r²SCAN on HSE06 geometries gives the In_Si–Fe_i center in diamond cubic silicon (charge 0, spin 3/2, about C2v symmetry, nucleus: Si with 4 Si at 2.35 to 2.36 Å, 4.57 Å from the atom with the most spin, mean of 2 alike) a site spin magnetisation (Voronoi-cell integration) of 0.005 electrons.